formula, theory, remark, "desorption rate constant at 200 °C, log10(k/s⁻¹)", "desorption rate constant at 300 °C, log10(k/s⁻¹)", "desorption rate constant at 400 °C, log10(k/s⁻¹)"
adsorbed cyclo-C(CHCH2)CHCHCHCHCH on the (111) surface of molybdenum, detailed balance with unit sticking on r²SCAN+rVV10//rev-vdW-DF2, the same calculation in rev-vdW-DF2 missed its lab check on binding energies, -20.4, -13.5, -8.7